Calculated properties

Formula  Space group  Method  Remark  Result
Ca₂CuP₂  C2/m  r²SCAN  -  reflectance at 450 nm 39 %; reflectance at 550 nm 37 %; reflectance at 633 nm 34 %; reflectance at 650 nm 35 %
C₁₃H₁₃N₃O₂S  P1̄  r²SCAN+rVV10  -  2p-projected electron count per C site in the occupied bands 2.7; carbon 2p band centre (filled states only, valence band top at zero) -5.08 eV; 1s-projected electron count per H site in the occupied bands 0.7; hydrogen 1s band centre (filled states only, valence band top at zero) -5.49 eV; 2p-projected electron count per O site in the occupied bands 4.5; oxygen 2p band centre (filled states only, valence band top at zero) -4.15 eV
Sr₂HfZrP₄  P2/m  r²SCAN  -  elastic constant C11 151 GPa; elastic constant C12 39.3 GPa; elastic constant C13 51.0 GPa; elastic constant C22 152 GPa; elastic constant C23 51.2 GPa; elastic constant C33 152 GPa
La₂Ni₃AgSn₄  P4̄m2  r²SCAN  -  reflectance dip wavelength 410 nm; reflectance at the dip 38 %
bismuth cobaltite  Pnma  r²SCAN+U  -  2p-projected electron count per O site in the occupied bands 5.1; oxygen 2p band centre (filled states only, valence band top at zero) -3.13 eV
PuTa₂O₇  C2/m  r²SCAN+U  -  Pu spin moment magnitude (with SOC) 3.51 μB; total spin mag. moment incl. SO coupling 3.86 μB per formula unit
Zr₅NiPb₃  P6₃/mcm  r²SCAN  -  ε_2 at 3 eV excluding the intraband (Drude) term 15; ε_2 at 5 eV excluding the intraband (Drude) term 11
YZnGa₃  C2  r²SCAN  -  Y 4d projected DOS at the Fermi level (states/eV per Y atom) 0.44; Zn 3d projected DOS at the Fermi level (states/eV per Zn atom) 0.010; Ga 4s projected DOS at the Fermi level (states/eV per Ga atom) 0.058; Ga 4p projected DOS at the Fermi level (states/eV per Ga atom) 0.11
Mg(ClO₃)₂·6H₂O  P2₁/c  r²SCAN+rVV10  -  n-type DOS effective mass 5.5 m₀; effective density of states at the conduction band edge at room temperature 3.2e+20 cm^-3; energy separation between the two lowest conduction bands 0.00 eV; m_h 10 m₀; effective hole mass for density of states calculations 12 m₀; effective DOS N_v (T = 300 K) 1e+21 cm^-3
Ta₃Mn₄Ga  P4/mmm  r²SCAN  -  principal component of the electric field gradient at the gallium site -3.15 ×10²¹ V/m²; (V_xx − V_yy)/V_zz at the Ga site 0.00; modulus of the gallium nuclear quadrupole coupling e²Qq/h 13.0 MHz; highest ν_NQR(Ga) 6.51 MHz
Pb₂AsAt  R3̄m  r²SCAN+rVV10  -  solar absorptance of an opaque sample 48 %; visible light transmittance of a 10 nm film 12 %; spectral width of the indefinite-permittivity range 0.00 eV; mean interband ε″ (800–2500 nm) 6.7
Hf4CoGa  P4/mcc  r²SCAN  -  mean Bader charge on hafnium atoms 0.87 e; mean Bader charge on cobalt atoms -1.99 e; mean Bader charge on gallium atoms -1.48 e
NaBiSn₂Br₈  P2/m  r²SCAN+rVV10  -  energy above the convex hull 37 meV/atom; cohesion energy 2.83 eV per atom; density ρ 4.56 g cm⁻³; spin-orbit-corrected formation energy per atom -0.917 eV per atom
CaGa2As2O7  R32  r²SCAN  -  bulk modulus B 70 GPa
SrYb(OH)2Cl2  P3m1  r²SCAN  -  electron effective mass m* 0.45 m₀
MnPt5Se  P4/mmm  r²SCAN  -  shortest Pt–Se bond length 2.62 Å; shortest Mn–Pt bond length 2.77 Å; Pt–Pt nearest-neighbor distance 2.77 Å
CsAuSiS3  C2/m  r²SCAN+rVV10  -  m_h* along b 1.0 m₀; effective mass of holes at an angle of 3° to [101̄] 1.1 m₀; hole mass 21° off the ab-plane normal 1.2 m₀
Fr2ReBr6  Fm-3m  r²SCAN+rVV10 shifted to the HSE06 gap  -  static refractive index n(0) 1.97; high-frequency dielectric constant 3.87; index of refraction at 589 nm 2.05; Abbe no. 14; absorption threshold for vertical transitions at α = 1 μm⁻¹ 3.05 eV; calculated excess of the optical onset over the energy gap 0.29 eV
Ti₂PdAu  P4/mmm  r²SCAN  -  shortest Ti–Pd bond length 2.78 Å; shortest Ti–Au bond length 2.87 Å
CaMgGa  Pmmn  r²SCAN  -  mean Bader charge on calcium atoms 1.33 e; mean Bader charge on magnesium atoms 1.32 e; mean Bader charge on gallium atoms -2.66 e
Co₂TaAl  P4/mmm  r²SCAN  -  heat of formation -0.37 eV per atom
Li2CaZrSe4  P2/m  HSE  -  calculated lowest direct bandgap 1.33 eV; calculated band gap including spin-orbit coupling 1.20 eV; calculated min. direct gap (incl. SOC) 1.20 eV
Hf3Cu4Ga2  C2/m  r²SCAN  -  average volume of hafnium atoms by Bader partitioning 14.5 Å3; average volume of copper atoms by Bader partitioning 15.8 Å3; average volume of gallium atoms by Bader partitioning 17.4 Å3
TbSF  P4/nmm  r²SCAN shifted to the HSE06 gap  -  n(E ⊥ c) at 589 nm 2.50; index of refraction for c-polarized light (589 nm) 2.26
Ta₅Nb₄Fe  P4/mmm  r²SCAN  -  calculated band gap 0.00 eV
Ag₆Ga  R3̄m  r²SCAN  -  ε_2 at 3 eV excluding the intraband (Drude) term 5.5; ε_2 at 5 eV excluding the intraband (Drude) term 3.7
Zr₂NiP  P2₁/m  r²SCAN  metallic, and in good metals electrons carry most of the heat  electronic thermal conductivity from the Wiedemann–Franz law at room temperature 17 W/(m K); B/G ratio 1.78; longitudinal speed of sound 6.47 km s⁻¹; transverse sound velocity 3.67 km s⁻¹; average sound speed v_avg 4.08 km s⁻¹; Debye temperature 475 K; glass limit of κ_lat 1.2 W/(m K)
C₁₈H₁₈O₄  P1̄  r²SCAN+rVV10 shifted to the HSE06 gap  -  index of refraction at 36° to the a-axis for a wavelength of 589 nm 1.52; n (λ = 589 nm, E at 28° to c) 1.83; index of refraction at 33° to the b-axis for a wavelength of 589 nm 2.18
Y₂Ru₃Si  R3̄m  r²SCAN  -  4d-projected electron count per Y site in the occupied bands 2.1; DOS-weighted average of E − E_F over occupied Y 4d states -2.42 eV; 4d-projected electron count per Ru site in the occupied bands 7.4; DOS-weighted average of E − E_F over occupied Ru 4d states -2.35 eV; 3p-projected electron count per Si site in the occupied bands 2.8; DOS-weighted average of E − E_F over occupied Si 3p states -3.77 eV
CsCd₂MnI₈  P1̄  r²SCAN+U+rVV10  -  spin splitting between the valence band edges 0.09 eV; onset of opposite-spin states above the bottom of the conduction band 2.48 eV
BaThN₂  P6₃/mmc  r²SCAN  -  effective mass of holes in the a–b plane 0.79 m₀; hole effective mass along c 0.72 m₀
AuSc4TeSe2  P2/m  r²SCAN  -  volume 22.0 Å³/atom